{"formula": "clean AlN(11-20)", "case": "reaction AlCl3(g) → AlCl2* + Cl* (dissociative adsorption; AlCl2 goes to the N atom and Cl to the Al atom) at two bonded surface atoms (bare Al and bare N), 1.07 nm² cell", "xc": "r2SCAN+rVV10", "new Al-N bond length in the product [Å]": 2.00, "new Cl-Al bond length in the product [Å]": 2.14}
{"formula": "GaAlSb₂", "sg": "P4̄m2", "case": "N_Sb defect, ordered alloy, elemental reference states for all atomic chemical potentials", "xc": "rev-vdW-DF2 with HSE06 band edges", "remark": "not checked against measurements", "formation energy with the Fermi level at midgap [eV]": 0.27, "q minimizing the formation energy E_f(q) at EF = Eg/2 above the VBM [e]": 0.00}
{"formula": "substrate-free ZrO₂ film 6 cation layers thick, cut parallel to the (100) plane of the antipolar Pbca crystal", "case": "orientation referred to a 10.1 Å × 5.3 Å × 5.1 Å cell, in-plane strain εxx = εyy = +1.5%, uncovered faces", "xc": "LDA on r2SCAN+rVV10 geometries", "remark": "not checked against measurements; it may have no barrier to the lower form; only metastable", "surface energy (mean of both faces, relative to the equally strained crystal) [J m⁻²]": 1.84, "energy relative to the unstrained bulk monoclinic (P21/c) phase [meV per cation]": 598.0, "magnitude of the vacuum potential step across the slab [eV]": 0.00}
{"formula": "bare Cu2O(111)", "case": "reaction InMe3 → InMe2* + Me* (dissociative adsorption), in-plane supercell area of 1.24 nm²", "xc": "r2SCAN+rVV10", "remark": "the reference surface relaxed to a lower form; the surface rearranged as it relaxed", "dipole change Δp along the outward normal, adsorbed products vs. surface before the step [e Å]": 0.52}
{"formula": "Pt(CH3)3Cp adsorbed on Si-terminated PtSi(011) (axes b < a < c) precovered with 17.7 Pt per nm²", "case": "in-plane cell area 1.58 nm²", "xc": "rev-vdW-DF2", "net Bader charge of the adsorbate [e]": 0.27, "adsorption-induced work function shift Δφ [eV]": -1.02, "largest harmonic frequency of the adsorbed species [cm-1]": 3136}
{"formula": "dissociation of adsorbed CH₃CH₂OH into adsorbed CH₃CH₂O and H on F-precovered Rh(111) (9.9 F atoms per nm²)", "case": "in-plane cell area 1.01 nm²", "xc": "r2SCAN+rVV10//rev-vdW-DF2", "remark": "not checked against measurements; the slab's lower magnetic state isn't used", "ΔE_rxn (species adsorbed separately) [eV]": 0.76}
{"formula": "bare NiAl(110)", "case": "ordered monolayer of the thiol C11H22S (R-SH → RS* + ½ H2, R = undec-10-enyl), 3.46 molecules per nm², 2 per cell", "xc": "optB88-vdW on rev-vdW-DF2 geometries", "remark": "not checked against measurements; noisy by about 0.05 eV", "substrate work function before coating [eV]": 4.90}
{"formula": "clean β-Si₃N₄(0001) surface", "case": "surface N atom (bonded to 2 Si, and to Si of the adsorbate; 0.2 Å below the adsorbate-free surface's top heavy atom) beside intact adsorbed SiH2(NHtBu)2, adsorption density 0.67 nm⁻²", "xc": "HSE06 ΔSCF on r2SCAN+rVV10 geometries", "remark": "its lab check passed, but had no case like this; the surface is metastable, as it has a lower form; partly dissociated, with a bond stretched by over 18%; at best metastable, as a reacted form is lower", "N 1s binding energy (referenced to the vacuum level of the adsorbate-free surface, calibrated to one measured line) [eV]": 402.94, "N 1s core-level shift with respect to the substrate line [eV]": 0.28}
{"formula": "near-interface H_i at the In₀.₅Ga₀.₅As(110)/Al₂O₃ interface", "case": "8.0 Å into the In0.5Ga0.5As from interface 2, the lower (110) face of In0.5Ga0.5As against Al2O3, bonded to 1 As at charge +1, bonded to 1 Ga at charge -1", "xc": "HSE06", "remark": "one site in one model", "total spin magnetic moment (q = 0) [Bohr magnetons]": 1, "distance from the H atom to its nearest bonded neighbor, Ga, in the 0 charge state [Å]": 1.712, "intrinsic atomic orbital (IAO) partial charge of H in charge state 0 [e]": -0.06, "Hirshfeld spin population of the most spin-polarized atom, As, charge state 0 [Bohr magnetons]": 0.31}
{"formula": "Aurivillius-phase SrBi₂Ta₂O₉", "sg": "Cmc2₁", "case": "B_Sr defect", "xc": "DD-RSH-CAM + a hydrogenic model with r2SCAN's band mass", "remark": "this method missed its lab check", "(+/0) charge transition level above the VBM [eV]": 4.43, "(+/0) charge transition level below the CBM [eV]": 0.00}
{"formula": "amorphous InZnO_x (In/Zn = 1/1)", "case": "O atom (bonded to 4 Zn; 3.49 Å from the defect) at an O vacancy (charge +2; the missing O was bonded to 1 In and 2 Zn; nearest metals Zn at 2.0 Å, In at 2.1 Å, Zn at 2.4 Å, Zn at 3.4 Å and Zn at 3.4 Å)", "xc": "r2SCAN", "remark": "such values missed their lab check; a learned potential made the glass; includes a lasting rearrangement of the glass", "¹⁷O QCC (C_Q) [MHz]": -1.79, "EFG asymmetry parameter η": 0.69}
{"formula": "amorphous GaZnO_x (Ga/Zn = 1/5)", "case": "O atom (bonded to 2 Ga and 2 Zn at 1.87 to 2.21 Å), quenched structure 6, no defects", "xc": "r2SCAN", "remark": "such values missed their lab check; a learned potential made the glass", "¹⁷O QCC (C_Q) [MHz]": -1.91, "EFG asymmetry parameter η": 0.19}
{"formula": "grain-boundary diffusion of Ti along the (101̄2)[12̄10] symmetric tilt boundary of hcp Ru", "xc": "PBEsol", "remark": "the same calculation in r2SCAN missed its lab check", "Q ∥ [12̄10] (incl. any defect formation) [eV]": 3.84, "Q ∥ [101̄1̄] (incl. any defect formation) [eV]": 4.40}
{"formula": "gas-phase electron-impact dissociative ionization HfCl₃(NSi₂H₆) + e⁻ → HfCl₂(NSi₂H₆)⁺ (rearranged) + Cl + 2e⁻", "xc": "CCSD(T)//ωB97X-D3(BJ)", "remark": "not checked against measurements", "thermochemical onset at 0 K [eV]": 11.57}
{"formula": "amorphous SiO2 with 4.1 OH per nm²", "case": "adsorbed product of the step O-H* + O-Ru(C5H5)* → (O)2Ru* + CpH (earlier: RuCp2 binds at O-H and loses Cp as CpH), coverage 0.69 per nm²", "xc": "r2SCAN on r2SCAN+rVV10 geometries", "remark": "one small patch, and a learned potential made the glass; the surface is metastable, as it has a lower form; the product may have lower forms", "vacuum-level shift upon adsorption (vs. the adsorbate-free surface) [eV]": -0.37}
{"formula": "monoclinic HfO2", "sg": "P21/c", "case": "Sr on Hf's site next to interstitial Cu, charge 0, spin 1/2, about C1 symmetry, nucleus: Hf with 7 O at 2.04 to 2.24 Å and 1 Cu at 2.55 Å, 2.55 Å from the atom with the most spin", "xc": "HSE06", "Voronoi atomic spin population ρ [electrons]": -0.006, "Nd↑ − Nd↓ in the atom's PAW sphere [electrons]": -0.005}
{"formula": "ZnO", "case": "Liᵢ-Cu_Zn pair, charge +1, spin 1/2, about C1 symmetry, nucleus: O with 4 Zn at 1.96 to 1.98 Å, 4.79 Å from the atom with the most spin", "xc": "PBEsol on HSE06 geometries", "Fermi contact hyperfine coupling a_iso of ¹⁷O [MHz]": -1.35, "A_dip(¹⁷O) (A∥ = A_iso + 2A_dip) [MHz]": -1.62, "quadrupolar coupling constant χ of oxygen-17 [MHz]": 0.20, "Voronoi atomic spin population ρ [electrons]": 0.009}
{"formula": "clean TiN(100)", "case": "C atom (in C12H29N3Ta; bonded to 3 H and C; one of 7 alike) of the adsorbed product of the step Ta(NtBu)(NEt2)3 → Ta(NtBu)(NEt2)2* + NEt2*, adsorption density 0.86 nm⁻²", "xc": "r2SCAN ΔSCF on r2SCAN+rVV10 geometries", "remark": "its lab check passed, but had no case like this; the product may have lower forms; the hole is probably overscreened in this small cell", "C 1s core-level binding energy relative to EF (calibrated against one experimental peak) [eV]": 285.80}
{"formula": "reactant complex of the gas-phase abstraction Nb((CH3)3CN)(N(CH3)2)3 + CH3 → Nb(CH3C(CH2)(CH3)N)(N(CH3)2)3 + CH4", "case": "spin multiplicity 2", "xc": "ωB97X-D3(BJ)", "entropy minus the summed entropies of the isolated reactants, all at 1 bar and 298 K [J/(mol K)]": -92.0, "sum of Hirshfeld charges on the atoms of the first reactant [e]": 0.00, "spin density summed over the first reactant's atoms": 0.03}
{"formula": "diamond-cubic Ge", "sg": "Fd-3m", "case": "interstitial Cr, charge +1, 5 unpaired electrons, no free-carrier scattering, 1e20 defects/cm³", "xc": "HSE06 (partly with r2SCAN force constants) + T-matrix and Boltzmann transport", "remark": "the same calculation in r2SCAN missed its lab check on dopants that give free carriers; leaves out scattering by the defect's spin or reorientation", "average phonon-defect relaxation rate 1/τ at 0.5 THz, force-constant change only [ns⁻¹]": 0.011, "average phonon-defect relaxation rate 1/τ at 1 THz, force-constant change only [ns⁻¹]": 0.17, "average phonon-defect relaxation rate 1/τ at 1.5 THz, force-constant change only [ns⁻¹]": 1.1, "average phonon-defect relaxation rate 1/τ at 2 THz, force-constant change only [ns⁻¹]": 16, "average phonon-defect relaxation rate 1/τ at 3 THz, force-constant change only [ns⁻¹]": 17, "average phonon-defect relaxation rate 1/τ at 4 THz, force-constant change only [ns⁻¹]": 32}
{"formula": "anatase polymorph of TiO₂ doped substitutionally with 1 Gd (for Ti) and interstitially with 1 H per 16 formula units", "case": "lowest in energy of the configurations tested, no applied stress, space group Pm", "xc": "r2SCAN+rVV10", "remark": "not checked against measurements; 4f levels left out", "computed band gap Eg [eV]": 2.56}
{"formula": "V_S center near the BN (hexagonal)/MoS₂ (monolayer) interface", "case": "1.5 Å from interface 1, on the MoS₂ monolayer side", "xc": "HSE06+D3(BJ)", "remark": "one site in one model; the defect moves or rebonds away from this site; includes a wider rearrangement of the stack; a broken-symmetry spin state; this method missed its lab check", "0/-1 transition energy above the valence-band top of single-layer MoS₂ [eV]": 1.49}
{"formula": "TiB₂", "sg": "P6/mmm", "case": "Os_Ti defect", "xc": "RPBE on r2SCAN geometries", "remark": "not checked against measurements; may not be converged with the cell's size", "heat of solution of osmium (references: bulk Os and bulk Ti) [eV]": 4.30}
{"formula": "polar orthorhombic (Pca21) ZrO₂ with Lu on 6.25% of the cation sites and compensating vacancies on 1.56% of the O sites", "case": "Zr₃₀Lu₂O₆₃ SQS (one configuration), (111) film strained biaxially by -2%, collective polarization reversal with role reversal of polar and spacer layers", "xc": "r2SCAN", "remark": "not checked against measurements", "polarisation switching barrier [meV per formula unit]": 32.2, "energy of the polarization-reversed state with respect to the starting state, for a fixed dopant arrangement [meV per formula unit]": 17.3, "spontaneous polarization Ps (half the switched charge along c) [μC cm⁻²]": 51.2}